DFT results

| crystal | symmetry | theory | result |
|---|---|---|---|
| Rh2IrGa4 | Cmmm | r²SCAN | average net Bader charge per Rh atom -0.72 e; average net Bader charge per Ir atom -1.11 e; average net Bader charge per Ga atom 0.64 e |
| Nd3AlC | Pm-3m | r²SCAN | mean Nd Bader volume 23.5 Å3; mean Al Bader volume 44.4 Å3; mean C Bader volume 17.9 Å3 |
| monoclinic tellurium disulfide | C2 | r²SCAN+rVV10 | K/G 1.74; longitudinal acoustic velocity 2.90 km/s; transverse sound velocity 1.66 km/s; mean sound velocity vm 1.84 km/s; characteristic Debye temperature Θ 183 K; minimum lattice contribution to the thermal conductivity 0.38 W/m-K |
| monoclinic NaCl2F8 | C2/c | r²SCAN | mean Na Bader volume 8.8 Å3; mean Cl Bader volume 13.1 Å3; mean F Bader volume 15.8 Å3 |